Calculated properties

With DFT (PBEsol), we obtain for an ordered alloy formed by replacing 1 out of every 16 W atoms with Zn in tungsten (W) (space group Im-3m) (neutral W15Zn cell of symmetry Pm-3m) a mean lattice constant a (of the host's cell) of 3.146 Å.